Simulation summary

1. C3Cr2Ta2 (P-1), substitutional zirconium on the tantalum site (ZrTa), 1/10 substitution: r2SCAN+SOC (remark: doubtful: it includes the strain energy of another functional's geometry) energy of substitution -0.63 eV
2. B4MoNbW2 (Amm2): DFT (r2SCAN) a-axis length 6.204 Å, b lattice parameter 3.193 Å, c 8.550 Å